Simulation summary

DFT-HSE06 predicts that Co(BrO4)2·6H2O [P-3m1] has a theoretical smallest direct band-gap energy Eg,dir of 3.47 eV.

DFT-HSE06 gives C18H20N4O6 [P-1] a theoretical smallest direct band-gap energy Eg,dir of 3.37 eV and a theoretical band-gap energy (incl. SOC) of 3.38 eV.

DFT-HSE06 predicts that BaSrF4 [R-3m] has a theoretical smallest direct band-gap energy Eg,dir of 8.77 eV and a theoretical band-gap energy (incl. SOC) of 8.69 eV.

DFT-HSE06 gives GdB6O9(OH)3 [R3c] a theoretical smallest direct band-gap energy Eg,dir of 7.95 eV.

DFT-HSE06 gives Cs3Dy2YS6 [C2/m] (remark: 4f levels left out) a theoretical smallest direct band-gap energy Eg,dir of 3.36 eV.

DFT-HSE06 predicts that Mg4NF5 [C2/m] has a theoretical smallest direct band-gap energy Eg,dir of 3.59 eV and a theoretical band-gap energy (incl. SOC) of 3.59 eV.

r2SCAN+rVV10 predicts that Tb7CoI12 [R-3] (remark: 4f levels left out) has a theoretical smallest direct band-gap energy Eg,dir of 0.33 eV, a theoretical band-gap energy (incl. SOC) of 0.27 eV and a theoretical minimum vertical band gap in the presence of SOC of 0.32 eV.

DFT-r2SCAN gives Sr4N2Se [Cmcm] a theoretical smallest direct band-gap energy Eg,dir of 1.00 eV.

r2SCAN+U+rVV10 predicts that (NH4)2Co(SO4)2·6H2O [P21/c] has a theoretical smallest direct band-gap energy Eg,dir of 4.04 eV.

DFT-HSE06 predicts that C12H8Br2O [Ccc2] has a theoretical smallest direct band-gap energy Eg,dir of 4.24 eV and a theoretical band-gap energy (incl. SOC) of 4.19 eV.

DFT-HSE06 predicts that Cd2TeO5 [C2/c] has a theoretical smallest direct band-gap energy Eg,dir of 2.25 eV, a theoretical band-gap energy (incl. SOC) of 2.25 eV and a theoretical minimum vertical band gap in the presence of SOC of 2.25 eV.

DFT-HSE06 gives ReSbO6 [P21/m] a theoretical smallest direct band-gap energy Eg,dir of 3.03 eV, a theoretical band-gap energy (incl. SOC) of 2.89 eV and a theoretical minimum vertical band gap in the presence of SOC of 2.96 eV.

DFT-HSE06 predicts that KCoTiS3 [P21/m] has a theoretical smallest direct band-gap energy Eg,dir of 1.00 eV.

DFT-HSE06 gives Cs2AuIF8 [Immm] a theoretical smallest direct band-gap energy Eg,dir of 3.32 eV, a theoretical band-gap energy (incl. SOC) of 3.49 eV and a theoretical minimum vertical band gap in the presence of SOC of 3.49 eV.

DFT-HSE06 gives C12H15BN2 [P21/m] a theoretical smallest direct band-gap energy Eg,dir of 4.09 eV and a theoretical band-gap energy (incl. SOC) of 3.99 eV.

DFT-HSE06 predicts that strontium bismuth tantalum oxide [Aea2] has a theoretical smallest direct band-gap energy Eg,dir of 3.83 eV, a theoretical band-gap energy (incl. SOC) of 3.72 eV and a theoretical minimum vertical band gap in the presence of SOC of 3.83 eV. When SrBi2Ta2O9 (Cmc21) is measured, the band gap is 3.94 eV (photoconductivity).

DFT-HSE06 gives Ba11Ir4O24 [I41/a] a theoretical smallest direct band-gap energy Eg,dir of 0.99 eV.

DFT-HSE06 gives V2Co2GaSb [I-42d] a theoretical smallest direct band-gap energy Eg,dir of 1.36 eV, a theoretical band-gap energy (incl. SOC) of 1.33 eV and a theoretical minimum vertical band gap in the presence of SOC of 1.33 eV.

DFT-HSE06 gives C2H8Cl2N4NiS2 [Cc] a theoretical smallest direct band-gap energy Eg,dir of 3.24 eV.

DFT-HSE06 predicts that Li6Rh2O7 [P-1] has a theoretical smallest direct band-gap energy Eg,dir of 1.41 eV.

DFT-HSE06 predicts that NaTlCo2Cl8 [P-1] has a theoretical smallest direct band-gap energy Eg,dir of 2.36 eV and a theoretical band-gap energy (incl. SOC) of 2.32 eV.

DFT-HSE06 gives TbHoCl6 [C2] (remark: 4f levels left out) a theoretical smallest direct band-gap energy Eg,dir of 6.08 eV.

DFT-HSE06 gives AgNbCl6 [C2/m] a theoretical smallest direct band-gap energy Eg,dir of 2.22 eV and a theoretical band-gap energy (incl. SOC) of 2.20 eV.

DFT-HSE06 predicts that yttrium oxide nitrate hydroxide [P21] has a theoretical smallest direct band-gap energy Eg,dir of 5.37 eV and a theoretical band-gap energy (incl. SOC) of 5.28 eV.

DFT-HSE06 gives CsRbBi2O4 [C2] a theoretical smallest direct band-gap energy Eg,dir of 3.26 eV, a theoretical band-gap energy (incl. SOC) of 3.18 eV and a theoretical minimum vertical band gap in the presence of SOC of 3.18 eV.

DFT-HSE06 gives Cs2SnAsH [P21/m] a theoretical smallest direct band-gap energy Eg,dir of 1.16 eV, a theoretical band-gap energy (incl. SOC) of 1.14 eV and a theoretical minimum vertical band gap in the presence of SOC of 1.14 eV.

DFT-r2SCAN predicts that NaCaVO4 [Cmcm] has a theoretical smallest direct band-gap energy Eg,dir of 4.14 eV.

DFT-HSE06 gives Rb2HgPdCl6 [I4/mmm] a theoretical smallest direct band-gap energy Eg,dir of 2.16 eV, a theoretical band-gap energy (incl. SOC) of 1.87 eV and a theoretical minimum vertical band gap in the presence of SOC of 2.17 eV.

r2SCAN+U+rVV10 predicts that FeOF3 [P-1] has a theoretical smallest direct band-gap energy Eg,dir of 1.50 eV.

r2SCAN+rVV10 predicts that Cd3In2Te6 [C2] has a theoretical smallest direct band-gap energy Eg,dir of 1.11 eV and a theoretical band-gap energy (incl. SOC) of 0.87 eV. In experiments on Cd3In2Te6 (phase not stated), the optical gap is 1.16 eV (single crystal, p-type).

DFT-HSE06 predicts that LaCu3Cr4O12 [Im-3] has a theoretical smallest direct band-gap energy Eg,dir of 1.80 eV.

DFT-HSE06 predicts that RbSbSeO6 [P312] has a theoretical smallest direct band-gap energy Eg,dir of 4.49 eV, a theoretical band-gap energy (incl. SOC) of 4.36 eV and a theoretical minimum vertical band gap in the presence of SOC of 4.48 eV.